When the (010) orthorhombic calcium zirconate surface in Pnma, No. 62 (on: cation) is calculated with r²SCAN (remark: with the H2O split), the adsorption energy E_ads of H₂O on a surface metal or metalloid cation is -1.74 eV and the adsorption energy difference (CO minus H₂O) at a metal or metalloid cation site is 1.32 eV.